DFT results

Ni<sub>2</sub>FeO<sub>4</sub> (Fd-3m) was studied in r2SCAN meta-GGA, where its formation energy equals -1.36 eV/atom.
Within r2SCAN meta-GGA, Y4TaN5 (C2/m) is found to have a formation energy of -1.79 eV/atom.